DFT results

Compound, Symmetry, observed, Theory, Remark, ΔEf [eV atom⁻¹]
tetragonal GST124, I-4m2, GeSb2Te4 (phase not stated): formation enthalpy -0.136 eV/atom, SCAN, doubtful: it includes the strain energy of another functional's geometry, 0.0